Calculated properties

Q: What does HSE06 give for Li_As in arsenic triselenide (As₂Se₃) in C2/m (4i Wyckoff site, 6 Se neighbours, mean distance 2.68 Å) (remark: this method missed its lab check)?
A: The (0/−2) charge transition level above the VBM is 0.22 eV and the (0/−2) charge transition level below the CBM is 0.80 eV.

Q: What does r²SCAN give for the Ba_Hf–V_O complex in monoclinic hafnium oxide in P2₁/c (O site with 3 Hf ligands, mean bond length 2.08 Å, net spin moment 1 μB when the charge is -1 and 0 μB when it is -2) (remark: this method missed its lab check)?
A: The (−1/−2) charge transition level above the VBM is 4.43 eV and the (−1/−2) charge transition level below the CBM is 0.16 eV.

Task: estimate the HSE06 result for the C_N–Hᵢ complex in c-boron nitride (charge -1, spin 1/2, about Cs symmetry, nucleus: C with 4 B at 1.52 to 1.56 Å, part of the defect, 1.52 Å from the atom with the most spin) (remark: this charge is never the stable one).
Answer: isotropic HFCC for ¹³C -13.4 MHz, ¹³C anisotropic hyperfine parameter b (A∥ = a + 2b) 3.06 MHz, Voronoi spin population of the atom 0.013 electrons, s contribution to the site's PAW-sphere spin magnetisation -0.002 electrons and p contribution to the site's PAW-sphere spin magnetisation -0.001 electrons

Q: What does transition-state theory on rev-vdW-DF2//r2SCAN+rVV10 give for the reaction N-GaMe2* + N2H4 → N-GaMe(NHNH2)* + CH4 (co-reactant's ligand exchange; following N-H* + GaMe3 → N-GaMe2* + CH4; the grafted Ga is bonded to one N and one NH2 of the surface) on β-Si₃N₄(0001) functionalized with 6.0 NH₂ and 6.0 NH per square nanometer (slab area 1.50 nm² per cell) (remark: r2SCAN+rVV10 missed its lab check on barriers)?
A: The decadic logarithm of the unimolecular rate constant (s⁻¹) for reaction of the adsorbed complex at 100 °C is -4.8, the decadic logarithm of the unimolecular rate constant (s⁻¹) for reaction of the adsorbed complex at 200 °C is -1.0, the decadic logarithm of the unimolecular rate constant (s⁻¹) for reaction of the adsorbed complex at 300 °C is 1.5 and the decadic logarithm of the unimolecular rate constant (s⁻¹) for reaction of the adsorbed complex at 400 °C is 3.2.

Task: estimate the harmonic transition-state theory on RPBE//rev-vdW-DF2 result for Si₂H₆* → 2 SiH₃* on Si-precovered Mo(321) (5.4 Si/nm²) (cell cross-section 1.11 nm^2) (remark: an adsorbed state may be short-lived; the barrier may be far too high, as the top wasn't joined to the reactant; no saddle, as the path falls straight to the products; further bonds break past the saddle).
Answer: lg(k_rev/s⁻¹) at 300 °C, site-normalised, unit coverages -2.1

Q: What does r²SCAN give for vacancy-compensated La-doped Pca2₁ HfO₂, La on 6.25% of cation sites and vacancies on 1.56% of O sites (epitaxially strained to the (001) plane of the polar phase at 0% biaxial strain, in its own lowest-energy orientation, single Hf₃₀La₂O₆₃ SQS) (remark: not checked against measurements)?
A: The total energy relative to the ferroelectric orthorhombic (Pca2_1) film is 0.0 meV per formula unit.

Task: estimate the r2SCAN with HSE06 band edges result for Hf_Zn in Zn₄SeS₃ in P4̄3m (atomically ordered alloy) (remark: such peaks were too low in GaN).
Answer: luminescence band maximum for radiative capture of a hole by the defect with charge +1 1.75 eV

Q: What does G0W0@r2SCAN + r2SCAN relaxation energies give for Pd on Al's site in InAl3P4 in P-43m (an ordered alloy) (remark: less sure for a partly filled d or f shell; a charge may not be stable; the host's gap may be too narrow; a doubtful quasiparticle; not converged with the cell's size; not checked against measurements)?
A: The (+2/+1) charge transition level above the VBM is 0.05 eV.

Q: What does PBEsol on r2SCAN geometries give for substitutional K on the Ru site in amorphous Ru₇₂B₂₈ (unweighted average over sites) (remark: not checked against measurements; a learned potential made the glass)?
A: The substitution energy relative to bulk K and bulk Ru is 4.80 eV.

Q: What does r2SCAN+rVV10 give for one Kr atom in amorphous phase of ZrSiO₄ (at the top of the barrier in one periodic cell's bottleneck, closest contact 2.58 Å between Kr of the gas and O of the glass, opening centred 1.65 Å from the nearest atom of the undisturbed structure) (remark: a learned potential made the glass; bonds of the glass change; what the saddle joins is unconfirmed)?
A: The Bader charge on Kr is 0.04 e, the displacement of the most displaced atom of the amorphous host is 1.85 Å, the energy cost of deforming the glass is 2.87 eV and the locked-in strain energy following removal of the guest species is 1.61 eV.

Q: What does r2SCAN+rVV10 give for polar orthorhombic (Pca21) Hf0.5Zr0.5O2 with Ga on 12.5% of the cation sites and compensating vacancies on 3.12% of the O sites ((001) film at 0% biaxial strain, one quasi-random Hf14Zr14Ga4O62 cell)?
A: The mean Zr bond length is 2.129 Å.

Task: estimate the rev-vdW-DF2 on r2SCAN+rVV10 geometries result for the reaction Si-O + HCl → Si-Cl + H-O of one molecule with one Si-O bond in amorphous SiO₂ (low density) (site selected as typical, Si–O distance 1.63 Å, first shell of 4 O for the attacked Si and 2 Si for the leaving O, Si–O–Si = 127°) (remark: not checked against measurements; the glass is a bond-switching model).
Answer: encounter complex energy relative to the infinitely separated molecule and glass -0.38 eV

Q: What does RPBE//rev-vdW-DF2 give for Rh(acac)3* → Rh(acac)2* + acac* on Rh(100) (acac: acetylacetonate) (remark: DFT didn't follow the whole path)?
A: The transition-state energy relative to the gas-phase reactant is 1.64 eV.

Task: estimate the PBEsol on HSE06 geometries result for Hg on Mg's site in MgO in Fm-3m (charge +1, spin 1/2, about D4h symmetry, nucleus: Mg with 6 O at 2.06 to 2.14 Å, 3.03 Å from the atom with the most spin, mean of 4 alike) (remark: the isotropic part lacks core polarization).
Answer: ²⁵Mg isotropic hyperfine coupling constant 0.94 MHz and anisotropic ²⁵Mg hyperfine coupling constant b (A∥ = a + 2b) 0.08 MHz

Task: estimate the ωB97X-D3(BJ) result for the gas-phase protolysis Ru(MeCp)2 + HCOOH → Ru(HCOO)(MeCp) + MeCpH (MeCpH: 1-methylcyclopentadiene).
Answer: S(TS) − S(separated reactants) at 298 K and 1 bar on the singlet spin surface -151.4 J/(mol K) and vibrational zero-point component of Δ‡H on the singlet PES referenced to the separated reactants -3.8 kJ mol⁻¹

Q: What does HSE06 give for the V_Ga–Hᵢ complex in beta-gallium oxide in C2/m (Ga site with 4 O ligands, mean bond length 1.84 Å, net spin moment 1 μB when the charge is -1 and 0 μB when it is -2, metastable geometry at charge -2) (remark: such energies were too low in their lab check)?
A: The vertical emission energy for radiative electron capture at charge state -1 is 0.68 eV and the vertical optical transition energy for electron ionization at q = -2 is 3.22 eV.

Q: What does r2SCAN ΔSCF on r2SCAN+rVV10 geometries give for an N atom (bonded to 2 C and Hf, and to Pt of the surface; one of 3 alike) of intact adsorbed HfCp(NMe2)3 on clean Pt(111) surface (adsorption density 0.94 nm⁻²) (remark: not checked against measurements)?
A: The core-level N 1s binding-energy shift (relative to N bonded to 2 C and Hf in gaseous HfCp(NMe2)3, a mean over 3 such atoms, after adding the adsorbate-free surface's work function) is 1.67 eV, the initial-state part of the N 1s shift (relative to N bonded to 2 C and Hf in gaseous HfCp(NMe2)3, a mean over 3 such atoms, after adding the adsorbate-free surface's work function) is 4.20 eV and the final-state (screening) part of the N 1s shift (relative to N bonded to 2 C and Hf in gaseous HfCp(NMe2)3, a mean over 3 such atoms, after adding the adsorbate-free surface's work function) is -2.53 eV.

Q: What does RPBE on rescaled r2SCAN geometries give for a freestanding 3-nm-thick (010)-oriented thin film of nickel monosilicide (NiSi) in Pnma (18 atomic layers thick, top surface covered by an ordered hydrogen overlayer at 3.5 atoms nm⁻², T = 300 K, current ∥ [100]) (remark: not checked against measurements)?
A: The width-normalized ballistic conductance is 19.6 G₀/nm, the ballistic Landauer conductance per cross-sectional area G/A is 0.499 ×10¹⁵ S/m², the per-area ballistic conductance ratio (G/A)/(G/A)_bulk is 0.782, the relative conductivity σ/σ_bulk (constant-τ approximation, same τ for both) is 0.616 and the ballistic conductance relative to the clean film along the same crystal direction is 0.901.

Task: estimate the RPBE//r2SCAN+rVV10 result for the removal of one surface atom as AuI3(g) on initially bare Au(100), after adsorbing 3.0 I per nm² (1.34 nm² cell) (remark: not checked against measurements; an upper bound).
Answer: ΔE_removal at the most favorable site found, with any ligands drawn from the surface 2.54 eV

Q: What does PBEsol give for tetragonal (P42/nmc) ZrO2 with Zn on 6.25% of the cation sites and Mo on 6.25% of the cation sites (stress-free, one quasi-random Zr28Zn2Mo2O64 cell) (remark: the same calculation in r2SCAN+rVV10 missed its lab check; the tetragonal cell is distorted, and is tetragonal only on average)?
A: The energy relative to the polar o-phase (Pca2_1) is -1.9 meV per formula unit.

Q: What does binary-encounter-Bethe (BEB) theory on G0W0 levels//ωB97X-D3(BJ) give for gaseous Zr(OMe)4(SMe2) (name: (dimethyl sulfide)tetramethoxozirconium) (remark: not checked against measurements)?
A: The electron-impact ionization rate constant (Maxwellian EEDF, T_e = 2 eV) is 9.6e-16 m³/s, the electron-impact ionization rate constant (Maxwellian EEDF, T_e = 3 eV) is 7.5e-15 m³/s, the electron-impact ionization rate constant (Maxwellian EEDF, T_e = 5 eV) is 4.7e-14 m³/s and the electron-impact ionization rate constant (Maxwellian EEDF, T_e = 10 eV) is 2.4e-13 m³/s.

Task: estimate the HSE06 result for the Nb_Zr–Hᵢ complex in baddeleyite (zirconia) (charge +1, spin 1/2, about C1 symmetry, nucleus: O with 1 Nb at 2.08 Å and 3 Zr at 2.17 to 2.27 Å, 2.08 Å from the atom with the most spin).
Answer: isotropic hyperfine parameter a for ¹⁷O -0.64 MHz, uniaxial hyperfine constant b of the oxygen-17 nucleus (A∥ = a + 2b) -6.61 MHz, eQV_zz/h at the ¹⁷O nucleus -1.28 MHz, asymmetry of the EFG tensor 0.66, Voronoi spin population of the atom 0.048 electrons and p contribution to the site's PAW-sphere spin magnetisation 0.019 electrons

Q: What does rev-vdW-DF2 give for the band of the Mo-O stretch of O bonded to Mo and Zn (one mode per cell) at the reacting site after the step MoO2Cl2 → MoO2Cl* + Cl* on bare wurtzite ZnO(101̄0) (supercell cross-section 1.3 nm²) (remark: the product may have lower forms)?
A: The bond length averaged over the stretching bonds is 1.760 Å.

Q: What does PBEsol on rescaled r2SCAN geometries give for an unsupported Ø 1.25 nm nanowire with [0001] axial orientation, made of Pd₂Al₃ in P3̄m1 (40 atoms per unit cell, composition Al₂₄Pd₁₆)?
A: The g(E_F), electronic density of states per atom at the Fermi level is 0.362 states/(eV atom).